Computed values

Crystal & Symmetry & Case & Theory & Remark & Si-29 contact hyperfine constant [MHz] & A_dip(²⁹Si) (A∥ = A_iso + 2A_dip) [MHz] \\
\hline
4H-SiC & P63mc & vacancy of C next to a vacancy of C, 4H polytype, charge -1, spin 1/2, on the quasi-cubic site of C and the quasi-cubic site of C, about C1 symmetry, nucleus: Si with 3 C at 1.87 to 1.93 Å, 3.12 Å from the atom with the most spin & DD-PBE0 on HSE06 geometries & the isotropic part lacks core polarization & -103 & -9.45 \\
Si & - & Mo_i defect, charge +1, spin 1/2, about C3v symmetry, nucleus: Si with 4 Si at 2.35 to 2.36 Å, 4.5 Å from the atom with the most spin, mean of 6 alike & PBEsol on HSE06 geometries & sensitive to the k-mesh; the isotropic part lacks core polarization & 1.55 & 0.36 \\
alpha-quartz SiO2 & P3221 & (Ge_Si + N_O) complex, charge 0, spin 1/2, about C1 symmetry, nucleus: Si with 3 O at 1.60 to 1.61 Å and 1 N at 1.71 Å, 1.71 Å from the atom with the most spin & PBEsol on HSE06 geometries & the isotropic part lacks core polarization & 34.7 & 0.80 \\
beta-Si3N4 & P63/m & Ti on Si's site, charge -1, spin 1/2, about Cs symmetry, nucleus: Si with 4 N at 1.67 to 1.74 Å, 3.13 Å from the atom with the most spin & HSE06 & the isotropic part lacks core polarization & -19.2 & -1.30 \\